Calculated properties

Q: What does r2SCAN meta-GGA give for Chevrel phase CaMo₆S₈?
A: The N(E) within ~0.4 eV of E_F is 0.514 states/eV per atom.